Ti(CH3CH(CH3)O)2 adsorbed on Si/Ti-terminated C54-TiSi2(131) (axes a < b < c); rev-vdW-DF2 (remark: this method missed its lab check); E_form using solid Ti and CH4, H2O and H2 gases as references -0.99 eV
NH2_ad on the CoAl(110) facet terminated by both Al and Co and already bearing AlCl at a surface density of 6.6 nm⁻², simulation cell of 0.91 nm² in the surface plane; RPBE//rev-vdW-DF2 (remark: the same calculation in rev-vdW-DF2 missed its lab check on clean surfaces); E_f (vs. NH3(g), H2(g)) 0.22 eV; ΔΔE_ads vs. clean surface (positive = weaker binding) 0.34 eV
adsorbed H atom on the Si-terminated NbSi2(10-12) surface precovered with 5.2 Cl atoms/nm², simulation cell of 1.53 nm² in the surface plane; RPBE//rev-vdW-DF2 (remark: the same calculation in rev-vdW-DF2 missed its lab check on clean surfaces); formation energy referenced to gas-phase H2 -0.12 eV; ΔΔE_ads vs. clean surface (positive = weaker binding) 0.20 eV
an O vacancy near the interface of SiO2 on relaxed Si0.25Ge0.75(001), 3.1 Å into the amorphous SiO2 from interface 1, at a site bonded to 2 Si, Fermi level at the VBM of Si0.25Ge0.75, against O2 molecules; HSE (remark: one site in one model; not converged with the cell's size; not checked against measurements); formation energy of the +2 charge state 8.95 eV; formation energy of the +1 charge state 8.25 eV
SiF3 adsorbed on Si-terminated TaSi2(10-12) precovered with 3.9 Cl per nm², 1.53 nm² cell; r2SCAN+rVV10//rev-vdW-DF2 (remark: the same calculation in rev-vdW-DF2 missed its lab check on clean surfaces); ΔEf (vs. HF(g), SiH4(g), H2(g)) -4.72 eV; ΔΔE_ads vs. clean surface (positive = weaker binding) 0.00 eV
atomic B adsorbed on Ir(100); r2SCAN+rVV10//rev-vdW-DF2 (remark: the same calculation in rev-vdW-DF2 missed its lab check); E_f (vs. BH3(g), H2(g)) -2.67 eV
Zr(N(CH3)2) adsorbed on Al-terminated D023-ZrAl3(110); optB88-vdW//rev-vdW-DF2 (remark: the same calculation in rev-vdW-DF2 missed its lab check); E_form using solid Zr and CH4, NH3 and H2 gases as references 0.78 eV
SiClN(CH3)2 adsorbed on Si-terminated HfSi(210) (axes b < c < a); rev-vdW-DF2 (remark: this method missed its lab check); ΔEf (references: CH4(g), NH3(g), SiH4(g), HCl(g), H2(g)) -0.86 eV
nitrogen substituting for oxygen in amorphous gallium zinc oxide with Ga:Zn = 1:1, O site originally coordinated by two Ga (1.85, 1.89 Å) and two Zn (2.12, 2.25 Å), Fermi level at the CBM, relative to ½N2 and ½O2; HSE (remark: a learned potential made the glass; not checked against measurements, and a related check on crystals missed; a single hole may be bound too weakly; one site in one model); energy required to form the defect in charge state 0 4.73 eV
single Si vacancy in the near-interface region of SiO2 on (111)-oriented Si, Si region, 4.7 Å from interface no. 2, 4 Si in the site's first coordination shell, εF at the Si valence band top, atoms exchanged with elemental Si; HISS (remark: one site in one model; a nearby site is lower; a lower state of another sort isn't counted; includes a wider rearrangement of the stack; its rebonding leaves an atom further out short of a bond; not converged with the cell's size; not checked against measurements); formation energy of the +2 charge state 4.13 eV
cyclo[C(CH2CH3)CH2CH2CH2CH2] adsorbed on Al-terminated NiAl(100); RPBE//rev-vdW-DF2 (remark: the same calculation in rev-vdW-DF2 missed its lab check); E_f (vs. CH4(g), H2(g)) 6.32 eV
Cl on O's site in amorphous InGaZnO4 of low density (5.53 g/cm³), at an O site originally bonded to Ga at 1.85 Å, Zn at 1.93 Å, In at 2.14 Å, Fermi level at the conduction band minimum, against ½Cl2 and ½O2; HISS (remark: a learned potential made the glass; not checked against measurements; one site in one model; includes a lasting rearrangement of the glass); energy required to form the defect in charge state +1 1.36 eV
Si vacancy near the SiO2/Si0.5Ge0.5(001) interface (Si0.5Ge0.5 strained to Si), 0.9 Å into the Si0.5Ge0.5 from interface 1, at a site bonded to 1 Ge + 2 O + 1 Si, Fermi level at the VBM of Si0.5Ge0.5, against Si; HISS (remark: one site in one model; the defect moves or rebonds away from this site; not converged with the cell's size; not checked against measurements); formation energy of the 0 charge state 1.13 eV
interstitial In near the interface of amorphous Al2O3 on amorphous InGaZn4O7, 4.7 Å into the amorphous InGaZn4O7 from interface 2, bonded to 5 O at charge +3, Fermi level at the VBM of amorphous InGaZn4O7, against tetragonal In; HSE (remark: one site in one model; includes a wider rearrangement of the stack; the defect moves or rebonds away from this site; a hybrid's energy for a metal is a doubtful reference; not checked against measurements); formation energy of the +3 charge state -5.76 eV
Al(C2H5) on Al-terminated Ni2Al3(10-11); rev-vdW-DF2 (remark: this method missed its lab check); E_form (ref. Al(s), CH4(g), H2(g)) 0.69 eV
Ni(cyclo[CCHCHCHCH])(NO) adsorbed on Ni-terminated δ-Ni2Si(100) (axes b < a < c) precovered with 15.3 Si per nm², simulation cell of 1.05 nm² in the surface plane; r2SCAN+rVV10//rev-vdW-DF2 (remark: the same calculation in rev-vdW-DF2 missed its lab check on clean surfaces; the surface itself rearranges; an adsorbed state may be short-lived); formation energy referenced to solid Ni and gas-phase CH4, NH3, H2O and H2 7.69 eV
SiH3SiH2SiH2 adsorbed on Co/Si-terminated CoSi2(110); optB88-vdW//rev-vdW-DF2 (remark: the same calculation in rev-vdW-DF2 missed its lab check; a bond is so stretched that an adsorbate may be little more than its pieces; some starts fell apart, so it may be short-lived); E_f (vs. SiH4(g), H2(g)) -1.64 eV
CH2OH adsorbed on Mo(321) already carrying 3.6 N(CH3)2 adsorbates per square nanometre, simulation cell of 1.11 nm² in the surface plane; rev-vdW-DF2 (remark: this method missed its lab check on clean surfaces); ΔEf (vs. CH4(g), H2O(g), H2(g)) 1.42 eV; ΔΔE_ads vs. clean surface (positive = weaker binding) 1.12 eV
substitutional titanium (Ti_Ga) near the interface in an amorphous Al2O3-on-InGaZnO4 stack, both layers amorphous, 0.5 Å into the amorphous InGaZnO4 from interface 2, at a site bonded to 5 O, Fermi level at the VBM of amorphous InGaZnO4, against hcp Ti and α-Ga; r²SCAN (remark: one site in one model; not checked against measurements); formation energy of the +1 charge state -5.63 eV
O vacancy near the interface of a-Al2O3 on ML MoS2, interface 1, 4.4 Å into a-Al2O3, site CN = 3 (Al), εF at VBM of ML-MoS2, μ set by the O2 molecule; r2SCAN+rVV10 (remark: one site in one model; not converged with the cell's size; not checked against measurements); formation energy of the +1 charge state 4.85 eV; formation energy of the 0 charge state 7.05 eV
hydrogen interstitial close to the amorphous ZrO2/amorphous Al2O3 interface, 1.9 Å from interface 2 in a-ZrO2, bonded to 1 O for q = +1 and to 2 Zr for q = -1, EF at the VBM of a-ZrO2, relative to H2 molecules; HSE (remark: one site in one model; not checked against measurements); formation energy of the +1 charge state -3.66 eV; formation energy of the -1 charge state 4.26 eV
amorphous indium titanium oxide (In:Ti = 5:1 in atomic ratio) with interstitial hydrogen, averaged across sites, EF at the CBM, relative to half the H2 energy; HSE (remark: a learned potential made the glass; not checked against measurements; single trapped electrons weren't searched, and may be lower in hybrids); energy required to form the defect in charge state +1 -0.72 eV; q = -1 formation energy (hydride-only data for q = -1) 1.10 eV
CHOH adsorbed on the (111) surface of rhodium precovered with 1.3 hfac per nm², 1.57 nm² cell, hfac: hexafluoroacetylacetonate; RPBE//rev-vdW-DF2 (remark: the same calculation in rev-vdW-DF2 missed its lab check on clean surfaces); ΔEf (vs. CH4(g), H2O(g), H2(g)) 1.94 eV
an interstitial N2 molecule in amorphous In-Ga oxide (In:Ga = 2:1), at a site beside a void where it rests at charge 0 as an N2 molecule, with N bonded to In at 2.45 Å, and N bonded to no metal, Fermi level at the conduction band minimum, against N2 gas; HISS (remark: a learned potential made the glass; not checked against measurements; without dispersion; one site in one model); energy required to form the defect in charge state 0 0.84 eV